DFT results

Task: estimate the PBEsol result for ordered Hf₀.₅Zr₀.₅O₂ (P2₁/c).
Answer: shortest interatomic distance involving Zr 2.091 Å

Task: estimate the r²SCAN+D3(BJ) result for Se₂Zr (P2₁/c).
Answer: shortest interatomic distance involving Zr 2.630 Å